Computed values

Formula & Symmetry & System & Theory & Remark & Result \\
\hline
TaRu$_3$Co$_2$Al$_4$ & Amm2, No. 38 & (010) face, d$_{slab}$ = 8.4 Å & DFT (PBEsol) & - & mean nearest-neighbour (NN) spacing 2.512 Å; distance between the top and bottom atomic planes of the slab 6.447 Å; minimum atomic pair distance r$_{min}$ 2.444 Å \\
Rh$_2$Ni$_3$ & R$\bar{3}$m, No. 166 & - & DFT (r2SCAN) & doubtful & incompressibility 231 GPa \\